Computed values

One impact of a neutral 25 eV Ar atom on fluorinated (-111) facet of m-HfO$_{2}$ carrying 18.3 F per nm² (incident along the normal, on a line that passes 1.88 Å from F 1.8 Å above the top and 1.18 Å from F 1.2 Å above the top, slab at 0 K) was studied in r2SCAN molecular dynamics (remark: the total energy wasn't well conserved; one trajectory, not a mean), where its final KE of the retained atoms (t = 534 fs) equals 5.82 eV, its increase in potential energy at the end of the 534 fs run equals 5.88 eV and its energy dissipated by the damping representing the surrounding solid by the end of the 534 fs run equals 12.74 eV.

Within r2SCAN molecular dynamics, one impact of a neutral 25 eV Ar atom on bare α-Al2O3(0001) (incident along the normal, aimed at a point 0.1 Å from the highest Al atom, on a line that passes 0.10 Å from Al at the top and 1.61 Å from O 0.1 Å below the top, slab at 0 K) (remark: one trajectory, not a mean) is found to have a final KE of the retained atoms (t = 232 fs) of 5.94 eV, an increase in potential energy at the end of the 232 fs run of 4.95 eV and an energy dissipated by the damping representing the surrounding solid by the end of the 232 fs run of 12.45 eV.